monoclinic ordered Mg0.5Hg0.5Se [Pm] | HSE | calculated band gap: 1.50 eV
tetragonal BaEuCu2Se2F2 [P4mm] | HSE (remark: doubtful) | calculated band gap: 2.03 eV
orthorhombic Ba2RhPdSn4 [Amm2] | PBEsol+DMFT | calculated band gap: 0.00 eV
rhombohedral Pt3NiSe8 [R-3m] | LDA | calculated band gap: 0.00 eV
BaPdO3 [P63/mmc] | HSE | calculated band gap: 3.27 eV
triclinic C14H12O8S4 [P-1], +3.6% uniaxial strain along [100], other dimensions held | HSE06+D3(BJ) | calculated band gap: 1.72 eV
monoclinic PbHfSiO5 [C2/c], +0.75% biaxial strain in the (100) plane | HSE | calculated band gap: 4.70 eV
monoclinic Ga2AlBN4 [Pm] | HSE | calculated band gap: 4.18 eV
gamma-TiAl [P4/mmm], +4.5% shear strain between [110] and [001] | HSE03 | calculated band gap: 0.00 eV; vs observed: unstrained TiAl (phase not stated): band gap 0 eV (metallic, no gap)
triclinic C20Br14N4 [P-1], at 3 GPa | HSE06+D3 | calculated band gap: 1.89 eV
orthorhombic Cl [Cmce], at 6 GPa | HSE06+D3 | calculated band gap: 4.09 eV
tetragonal UIrGa5 [P4/mmm], +0.5% uniaxial strain along [100] | PBEsol+SOC | calculated band gap: 0.00 eV
tetragonal TiNi5Cu2 [I4/mmm] | GGA-PBEsol | calculated band gap: 0.00 eV
tetragonal Au4CuAg4 [I-42m], on the lattice of Au4CuIn4 | HSE | calculated band gap: 0.00 eV
trigonal Ti2V2SSe7 [P3m1] | HSE06+D3(BJ) | calculated band gap: 0.00 eV
AgCuAlInTe4 [I-4] | PBEsol+U | calculated band gap: 0.28 eV